| crystal | space group | case | functional | remark | result |
|---|---|---|---|---|---|
| Sc3RuAg2 | P4/mmm, #123 | uniaxial ε_[001] = +2%, ε⊥ = 0 | r2SCAN | - | average nearest-neighbor distance ⟨dNN⟩ 2.878 Å; minimum first-shell distance around Ag 2.974 Å; maximum first-shell Ag–neighbour separation r_max 3.713 Å |
| CoAsS | P2_13, #198 | same cell size and shape as RhAsS | r2SCAN | - | average nearest-neighbor distance ⟨dNN⟩ 2.361 Å; ⟨dNN⟩ (Co site, 6-fold coordination) 2.425 Å |
| BiTe | Fm-3m | on the lattice of InTe | r2SCAN | - | average nearest-neighbor distance ⟨dNN⟩ 3.116 Å; ⟨dNN⟩ (Bi site, 6-fold coordination) 3.116 Å |
| Pd5Ge2Si3 | P4/mmm, #123 | same cell size and shape as Ru5Ge2Si3 | r2SCAN | - | average nearest-neighbor distance ⟨dNN⟩ 2.526 Å; average distance from the Pd site to the atoms in its nearest-neighbour shell 2.712 Å |
| GaScIn2N4 | Cm, #8 | (100) in-plane biaxial strain of +2%, no out-of-plane cell relaxation | HSE06 | - | average nearest-neighbor distance ⟨dNN⟩ 2.210 Å; minimum first-shell distance around N 2.145 Å; maximum first-shell N–neighbour separation r_max 2.468 Å |
| SrRh2As2 | P3_221, #154 | same cell size and shape as SrRh2P2 | r2SCAN | - | average nearest-neighbor distance ⟨dNN⟩ 2.454 Å; ⟨dNN⟩ (As site, 4-fold coordination) 2.352 Å |
| Cs5F4Cl | C2/m | +3.38% shear strain between [100] and [010] | r2SCAN | - | average nearest-neighbor distance ⟨dNN⟩ 2.991 Å; minimum first-shell distance around F 2.908 Å; maximum first-shell F–neighbour separation r_max 3.346 Å |
| Sc2SSe2 | Immm, #71 | (001) in-plane biaxial strain of +3%, no out-of-plane cell relaxation | r2SCAN | - | average nearest-neighbor distance ⟨dNN⟩ 2.663 Å; minimum first-shell distance around S 2.645 Å; maximum first-shell S–neighbour separation r_max 2.645 Å |
| Na2HgBr2I2 | P1, #1 | same cell size and shape as Ag2HgBr2I2 | HSE06 | - | average nearest-neighbor distance ⟨dNN⟩ 2.769 Å; ⟨dNN⟩ (Na site, 4-fold coordination) 3.048 Å |
| Bi2OS2 | P4/nmm, #129 | (001) in-plane biaxial strain of +3%, no out-of-plane cell relaxation | HSE06+D3 | - | average nearest-neighbor distance ⟨dNN⟩ 2.516 Å; minimum first-shell distance around O 2.358 Å; maximum first-shell O–neighbour separation r_max 2.358 Å |
| Mo2TaVC4 | R-3m, #166 | same cell size and shape as Ti2TaVC4 | r2SCAN | - | average nearest-neighbor distance ⟨dNN⟩ 2.149 Å; ⟨dNN⟩ (Mo site, 6-fold coordination) 2.178 Å |
| NbCu2 | P6/mmm, #191 | same cell size and shape as NbAu2 | r2SCAN | - | average nearest-neighbor distance ⟨dNN⟩ 2.709 Å; ⟨dNN⟩ (Cu site, 11-fold coordination) 2.881 Å |
| BaSrZnGe | Amm2, #38 | same cell size and shape as BaSrSnGe | r2SCAN | - | average nearest-neighbor distance ⟨dNN⟩ 3.021 Å; ⟨dNN⟩ (Zn site, 2-fold coordination) 2.579 Å |
| Ga2AlBN4 | P-42m | +0.75% shear strain between [100] and [001] | r2SCAN | - | average nearest-neighbor distance ⟨dNN⟩ 1.746 Å; minimum first-shell distance around B 1.642 Å; maximum first-shell B–neighbour separation r_max 1.650 Å |
| TiPdCu2 | Pmmn, #59 | same cell size and shape as TiPdAu2 | r2SCAN | - | average nearest-neighbor distance ⟨dNN⟩ 2.713 Å; ⟨dNN⟩ (Cu site, 12-fold coordination) 2.843 Å |
| TiV2MoO6 | R3, #146 | (11-20) in-plane biaxial strain of +2.4%, no out-of-plane cell relaxation | r2SCAN | doubtful | average nearest-neighbor distance ⟨dNN⟩ 2.008 Å; minimum first-shell distance around Ti 1.941 Å; maximum first-shell Ti–neighbour separation r_max 2.106 Å |